hydroxylated monoclinic HfO2(-111), with 2.3 terminal OH and 2.3 bridging OH per nm², C atom (in C2H6In; bonded to 3 H and In; one of 2 alike) of the adsorbed product of the step O-H* + InMe3 → O-InMe2* + CH4, coverage 0.76 per nm²
functional: r²SCAN ΔSCF on r²SCAN+rVV10 geometries
remark: not checked against measurements; the product may have lower forms
C 1s core-level shift (CLS) referenced to C with 3 H and one In as bonded neighbors in the free TMIn molecule: -0.50 eV
initial-state component of the C 1s core-level shift (CLS) with respect to C bonded to 3 H and In in the free InMe3 molecule: 0.46 eV
ΔBE_FS(C 1s) vs. C bonded to 3 H and In in gas-phase In(CH3)3: -0.96 eV

dried amorphous SiO2, with strained, exposed Si and 1.4 free OH per nm², C atom (bonded to O and 2 C; one of 2 alike) of intact adsorbed acetylacetone (enol), coverage 0.69 per nm²
functional: HSE06 ΔSCF on r²SCAN+rVV10 geometries
remark: not checked against measurements; one small patch, and a learned potential made the glass; the surface is metastable, as it has a lower form; at best metastable, as a reacted form is lower; less sure, as electrons probably drifted into a level that the hole pulls down
core-electron binding-energy shift of C 1s relative to C bonded to O and 2 C in Hacac vapour, C–O 1.25 Å, C–C 1.43 to 1.50 Å: 0.99 eV

hydroxylated (0001) surface of α-Al2O3 with a bridging OH density of 15.3 nm⁻², C atom (bonded to 3 H and C; one of 5 alike) of intact adsorbed Nb(OEt)5, surface coverage 0.73 nm⁻²
functional: r²SCAN ΔSCF on r²SCAN+rVV10 geometries
remark: not checked against measurements
core-level C 1s binding-energy shift (relative to C bonded to 3 H and C in gaseous Nb(OEt)5): -1.00 eV
initial-state part of the C 1s shift (relative to C bonded to 3 H and C in gaseous Nb(OEt)5): -0.22 eV
final-state (screening) part of the C 1s shift (relative to C bonded to 3 H and C in gaseous Nb(OEt)5): -0.78 eV